Simulation summary

Crystal; Symmetry; Case; Functional; Remark; Directionally averaged hole effective mass (harmonic mean) [m₀]; measured
Y3BiCl12; Im-3m; -; DFT (r2SCAN); doubtful; 2.075; -
monoclinic GeSiN₂O; Cc; -; DFT (LDA); doubtful; 5.186; -
tetragonal K₂NaSbS₄; I4̄2m; -; PBE+D4; -; 1.354; -
rhombohedral La₄Zr₂SiO₁₂; R3̄; -; DFT (PBEsol); doubtful; 1.194; -
monoclinic HfZrS₄; P2/m; atomically thin sheet, 2L; GLLB-SC; -; 0.314; -
orthorhombic SrCaZnN₂; Cmcm; -; DFT (r2SCAN); doubtful; 0.833; -
rhombohedral In₂SeS; R3m; atomically thin sheet, 3L; rVV10; -; 1.885; -
orthorhombic Sb₂Te₃; Pnma; -; PBE+D3(BJ); -; 1.334; Sb2Te3 (R-3m): hole mass = 0.34 m_e (300 K)
trigonal TiSiC₂; P3m1; -; MS2; -; 0.407; -
trigonal Mg₂CdZnO₄; P3m1; -; PBE+D3(BJ); -; 1.116; -
monoclinic ScAlIn₂O₆; Cm; -; DFT (LDA); -; 3.164; -
ZrSi2O6; C222; -; DFT (r2SCAN); doubtful; 1.931; -
monoclinic WMoTe₄; Cm; -; BLYP; -; 1.442; -
trigonal Cd₃Hg₃Be₅ZnS₁₂; P31m; -; DFT (LDA); -; 0.331; -
cubic Ba₃SrF₈; Pm3̄m; -; DFT (PBE); -; 3.237; -
monoclinic MgZnI₄; P2/m; -; r²SCAN+D3(BJ); -; 0.710; -